First-principles data

Calculations on the (11-20) surface of SrCa2Mg2Ga2 [R-3m] (7.3 Å film) with r2SCAN yield a mean NN distance of 2.974 Å, a film thickness measured between the outermost atomic centers of 5.874 Å and a minimum interatomic distance of 2.742 Å.
Calculations on the (010) surface plane of Mg5CdS6 [C2/m] (5.5 Å film) with HSE06 yield a mean NN distance of 2.553 Å, a film thickness measured between the outermost atomic centers of 3.797 Å and a minimum interatomic distance of 2.487 Å.
Calculations on the (010) surface plane of ordered Mg0.2Cd0.4Hg0.4Te [Imm2] (4.6 Å film) with HSE06 yield a mean NN distance of 2.751 Å, a film thickness measured between the outermost atomic centers of 2.885 Å and a minimum interatomic distance of 2.730 Å.
Calculations on the (110) surface of Ti3CrRu4 [P4/mmm] (8.6 Å film) with r2SCAN yield a mean NN distance of 2.567 Å, a film thickness measured between the outermost atomic centers of 6.535 Å and a minimum interatomic distance of 2.477 Å.
With r2SCAN, we obtain for the (110) surface of MgSc2Fe [P4/mmm] (4.4 Å film) a mean NN distance of 2.591 Å, a film thickness measured between the outermost atomic centers of 2.535 Å and a minimum interatomic distance of 2.460 Å.
With r2SCAN, we obtain for the (100) surface plane of Pb4CdS5 [Immm] (6.1 Å film) a mean NN distance of 2.796 Å, a film thickness measured between the outermost atomic centers of 4.024 Å and a minimum interatomic distance of 2.676 Å.
With HSE06, we obtain for the (100) surface plane of ordered In0.5Al0.5Sb [P-4m2] (15.7 Å film) a mean NN distance of 2.725 Å, a film thickness measured between the outermost atomic centers of 14.27 Å and a minimum interatomic distance of 2.632 Å.
Calculations on the (100) surface plane of ordered InAs0.5Sb0.5 [P4/nmm] (8.5 Å film) with PBEsol yield a mean NN distance of 2.799 Å, a film thickness measured between the outermost atomic centers of 6.322 Å and a minimum interatomic distance of 2.632 Å.
With r2SCAN+D3(BJ), we obtain for a two-dimensional structure of Ga6Te2Se3S [Cm] (1 layer) a mean NN distance of 2.449 Å, a height difference Δz between the highest and lowest atoms of 5.419 Å, a lattice parameter a of 3.851 Å and a length of lattice vector b of 22.18 Å.
With r2SCAN, we obtain for the (100) surface of BaPt2Al2 [P4/nmm] (11.1 Å film) a mean NN distance of 2.657 Å, a film thickness measured between the outermost atomic centers of 9.432 Å and a minimum interatomic distance of 2.450 Å.
With r2SCAN, we obtain for the (100) surface plane of SrCuCrAs2 [I-4m2] (8.0 Å film) a mean NN distance of 2.554 Å, a film thickness measured between the outermost atomic centers of 9.649 Å and a minimum interatomic distance of 2.331 Å.
With r2SCAN, we obtain for the (100) surface plane of SrZn2Al5 [Immm] (10.4 Å film) a mean NN distance of 2.627 Å, a film thickness measured between the outermost atomic centers of 8.518 Å and a minimum interatomic distance of 2.509 Å.